Computed values

At the DFT (PBE) level, Cd2HfTiO6 [R3] shows a crystallographic density Dx of 7.026 g/cm³, an average nearest-neighbor distance of 2.049 Å, a unit-cell edge length a of 5.573 Å, a c lattice constant of 14.42 Å and a ⟨dNN⟩ (Ti site, 6-fold coordination) of 2.015 Å.

According to DFT (PBE), HfPtSi (hafnium platinum silicide) [F-43m] (biaxially strained by +2% in the (110) plane) has a crystallographic density Dx of 11.52 g/cm³, an average nearest-neighbor distance of 2.634 Å, a minimum first-shell coordination distance d_min of Hf of 2.650 Å, a maximum distance from Hf to its first-shell neighbors of 2.671 Å and an εzz (z normal to the (110) plane) of -1.731 %.